α-cristobalite SiO2(101) with 4.9 single silanols per nm², band of the O-H stretch of weakly hydrogen-bonded OH bonded to Si (the lower in wavenumber of 2 such; 2 modes per cell) at the reacting site before the step O-H* + Mo(NMe2)4 → O-Mo(NMe2)3* + HNMe2, 1.6 nm² cell by PBEsol (remark: not checked against measurements; rough, from few k-points) => total in-plane IR intensity per cell (both components added) 1100 km/mol